Y4BiTe3 (space group I4/mmm), (100) surface, 12.2 Å film by r2SCAN -> work function φ 3.2 eV
TlHCl2 (space group P21/m), sheet, 3 layers by LDA -> ionization potential (IP) 6.6 eV
Sc3Pd12Sb (space group P4/mmm), neutral Sb_Pd center (site 2 of 5), 32-site supercell, all Δμ = 0 relative to the elemental phases by r2SCAN -> ΔE_f 2.2 eV
Ni4PdAg3 (space group Fmmm) by PBEsol -> electronic density of states near the Fermi level (within about 0.4 eV) 1.432 states/eV per atom, spin polarisation near the Fermi level -44.36 %, maximum local spin moment 0.438 μB, mixing enthalpy with respect to Fmmm Pd5Ag3 and Fmmm Ni5Ag3 12.24 meV atom⁻¹